Relaxed structures from a DFT study of Ge on Zr's site next to Ge on Zr's site in ZrO2 (P21/c)

They can include metastable forms, forms that only their symmetry keeps from distorting, and reference structures, such as a clean host or a free molecule. Many lattices were held, and may come from another functional. Learned potentials proposed many of the starting structures, and made any amorphous part.

A supercell with the defect (2 Ge, 96 O and 46 Zr atoms, charge +1, net moment 1 μB), relaxed in HSE06:
144
Lattice="-4.2917 -10.4497 -5.2508 4.2917 -10.4497 5.2508 -11.1685 5.2249 5.2802" pbc="T T T"
O -3.945 -11.329 -4.743
Ge -3.173 -10.18 -3.522
O -4.756 -9.195 -2.931
O -4.518 -6.589 -2.477
O -4.538 -11.857 -2.376
O -7.721 -9.49 -1.864
O -2.59 -4.295 -1.854
O -2.611 -14.789 -1.827
O -2.602 -9.586 -1.847
Zr -6.05 -10.694 -1.502
Zr -6.054 -5.437 -1.496
Zr -3.806 -13.307 -1.069
Zr -8.956 -8.059 -1.078
Zr -3.793 -8.045 -1.109
O -2.097 -17.432 -0.792
O -2.086 -12.182 -0.76
O -7.264 -6.912 -0.752
O -2.104 -6.917 -0.79
O -7.275 -12.126 -0.738
O -12.421 -6.904 -0.733
O -5.354 -9.157 -0.18
O -0.208 -14.458 -0.117
O -5.372 -14.417 -0.104
O -10.54 -9.163 -0.101
O -0.24 -9.166 -0.137
O -10.549 -3.96 -0.1
O -5.325 -3.926 -0.136
O -0.195 -3.846 -0.137
O -4.92 -6.477 0.146
O -4.938 -11.718 0.192
O -10.08 -6.493 0.15
O -3.032 -13.987 0.823
O -8.182 -8.763 0.794
O -3.029 -8.742 0.772
O -13.534 -3.619 0.818
O -8.191 -3.523 0.797
O -2.988 -3.448 0.765
Zr -1.374 -18.09 1.118
Zr -1.341 -12.856 1.126
Zr -6.498 -12.841 1.131
Zr -11.652 -7.596 1.134
Zr -6.487 -7.604 1.119
Zr -1.341 -7.59 1.101
Zr -11.702 -2.423 1.126
Zr -6.488 -2.38 1.109
Zr -1.29 -2.288 1.163
Zr -4.248 -15.468 1.541
Zr 0.893 -15.485 1.523
Zr -9.406 -10.229 1.548
Zr -4.236 -10.221 1.535
Zr 0.866 -10.198 1.487
Zr -9.4 -4.997 1.538
Zr -4.214 -4.957 1.516
Zr 0.907 -4.974 1.528
Zr -4.251 0.228 1.541
O -2.538 -6.117 1.84
O -2.535 -16.616 1.858
O -7.72 -11.389 1.892
O -2.527 -11.356 1.855
O -12.862 -6.079 1.913
O -7.705 -6.141 1.868
O -7.698 -0.898 1.853
O -2.566 -0.92 1.89
O -5.805 -14.345 2.519
O -0.634 -14.342 2.512
O -10.963 -9.103 2.527
O -5.804 -9.116 2.494
O -0.641 -9.102 2.499
O -10.98 -3.883 2.518
O -5.796 -3.876 2.483
O -0.649 -3.89 2.498
O -5.806 1.342 2.518
O -5.363 -17.017 2.761
O -10.519 -11.785 2.781
O -5.373 -11.798 2.796
O -0.189 -11.791 2.762
O -10.528 -6.573 2.78
O -5.364 -6.559 2.785
O -0.205 -6.572 2.752
O -10.535 -1.332 2.767
O -5.364 -1.33 2.761
O -8.602 -14.754 3.389
O -3.47 -14.777 3.427
O -8.631 -9.558 3.44
O 1.693 -9.596 3.367
O -3.464 -9.534 3.411
O -8.641 -4.319 3.424
O -3.449 -4.287 3.387
O -8.633 0.941 3.421
Zr -6.918 -15.903 3.739
Zr -1.769 -10.678 3.742
Zr -6.933 -5.454 3.745
Zr -1.762 -5.446 3.732
Zr -6.92 -0.207 3.738
Zr -12.076 -10.7 3.751
Zr -6.955 -10.718 3.763
Zr -12.034 -5.476 3.793
Zr -12.062 -0.189 3.756
Zr -9.879 -13.387 4.117
Zr 0.484 -8.078 4.146
Zr -4.671 -2.834 4.148
Zr -4.681 -13.295 4.17
Zr 0.534 -13.252 4.153
Zr -9.827 -8.085 4.178
Zr -4.682 -8.07 4.161
Zr -9.828 -2.818 4.154
Zr -9.794 2.415 4.16
O -8.18 -12.227 4.515
O -2.977 -12.152 4.483
O 2.365 -12.056 4.462
O -8.139 -6.933 4.508
O -2.987 -6.912 4.486
O -8.137 -1.688 4.456
O -6.248 -9.198 5.134
O -1.089 -9.182 5.129
O -6.23 -3.957 5.087
O -10.973 -11.828 5.416
O -5.844 -11.749 5.415
O -0.62 -11.715 5.38
O -10.929 -6.509 5.416
O -0.629 -6.512 5.381
O -5.796 -1.257 5.383
O -10.96 -1.217 5.397
O -5.815 -6.517 5.46
O -3.905 -8.762 6.032
O 1.252 -8.77 6.013
O -9.082 -3.492 6.039
O -3.893 -3.55 6.016
O -9.064 -8.757 6.069
O -9.072 1.759 6.072
Zr -7.363 -2.367 6.349
Zr -7.376 -7.63 6.389
Zr -2.213 -7.616 6.358
Zr -5.115 -10.238 6.775
Zr -5.118 -4.98 6.781
O -8.578 -11.38 7.134
O -3.448 -6.185 7.144
O -8.566 -6.089 7.127
O -8.558 -0.885 7.106
O -6.629 -3.818 7.655
O -6.65 -9.086 7.756
O -6.413 -6.48 8.211
Ge -7.996 -5.496 8.802
O -7.227 -4.341 10.021
